DFT results

We ran DFT (r2SCAN) on the (100) surface of TiNb2B2 (space group P4/mbm) (12.2 Å film) and found that its density of states within about 0.2 eV of the Fermi energy is 0.766 states/eV per atom.
We ran hybrid DFT (HSE06) on the (100) surface of EuPtGe3 (space group I4mm) (4.4 Å film) and found that its density of states within about 0.2 eV of the Fermi energy is 0.506 states/eV per atom, its near-EF spin polarization is -20.99 % and its largest atomic spin magnetic moment is 6.979 Bohr magnetons.
We ran DFT (PBEsol) on the (10-10) surface of Hf2Ni4ZnIn (space group P-3m1, trigonal) (3.6 Å slab) and found that its density of states within about 0.2 eV of the Fermi energy is 0.896 states/eV per atom.
We ran DFT (PBEsol) on the (010) surface of LaPdCuSn2 (space group P21/m, monoclinic) (6.7 Å slab) and found that its density of states within about 0.2 eV of the Fermi energy is 0.779 states/eV per atom.
When a slab cut parallel to the (11-20) plane of LaFe2Si (thickness t ≈ 8 Å (ordered-cell indices), Ni substitution at the outermost Fe sites) is calculated with hybrid DFT (HSE06), the density of states within about 0.2 eV of the Fermi energy is 0.330 states/eV per atom, the near-EF spin polarization is -9.23 % and the largest atomic spin magnetic moment is 2.729 Bohr magnetons.
When the (0001) surface of Y4RuIr2 (space group R-3m, rhombohedral) (15.5 Å slab) is calculated with BLYP, the density of states within about 0.2 eV of the Fermi energy is 0.553 states/eV per atom.
We ran hybrid DFT (HSE06) on the (001) surface of Rh8Ni (space group I4/mmm, tetragonal) (5.6 Å slab) and found that its density of states within about 0.2 eV of the Fermi energy is 0.780 states/eV per atom.
When SrSn4 (space group Cmcm, orthorhombic) is calculated with DFT (r2SCAN), the density of states within about 0.2 eV of the Fermi energy is 0.469 states/eV per atom.
When the (010) surface of Sc6SiTe5 (space group C2/m, monoclinic) (18.3 Å slab) is calculated with optPBE-vdW, the density of states within about 0.2 eV of the Fermi energy is 0.704 states/eV per atom.
We ran DFT (PBEsol) on the (110) surface of Sc4PS4 (space group I4/m, tetragonal) (17.3 Å slab) and found that its density of states within about 0.2 eV of the Fermi energy is 0.273 states/eV per atom.
When the (110) surface of Ir4CoAl5 (space group P4/mmm) (4.2 Å film) is calculated with DFT (r2SCAN), the density of states within about 0.2 eV of the Fermi energy is 0.537 states/eV per atom, the near-EF spin polarization is -0.21 % and the largest atomic spin magnetic moment is 1.594 Bohr magnetons.
When the (11-20) surface of Ta2NbCN2 (space group P3m1, trigonal) (5.9 Å slab) is calculated with DFT (PBEsol), the density of states within about 0.2 eV of the Fermi energy is 0.580 states/eV per atom.
When the (100) surface of BaCrS2 (space group P4/nmm, tetragonal) (4.5 Å slab) is calculated with DFT (PBEsol), the density of states within about 0.2 eV of the Fermi energy is 0.454 states/eV per atom, the near-EF spin polarization is 100 % and the largest atomic spin magnetic moment is 3.289 Bohr magnetons.
We ran hybrid DFT (HSE06) on a slab cut parallel to the (100) plane of CoZnSn (~10 Å thick, indexed on the ordered crystal's axes) (remark: doubtful: a missing or small moment may come from starting with too little spin, or none) and found that its density of states within about 0.2 eV of the Fermi energy is 0.299 states/eV per atom.
We ran hybrid DFT (HSE06) on the (11-20) surface of SrCaAu2Ga2 (space group P-3m1, trigonal) (9.1 Å slab) and found that its density of states within about 0.2 eV of the Fermi energy is 0.470 states/eV per atom.
When the (100) surface of V5Mo2 (space group C2/m) (4.5 Å film) is calculated with hybrid DFT (HSE06), the density of states within about 0.2 eV of the Fermi energy is 0.806 states/eV per atom.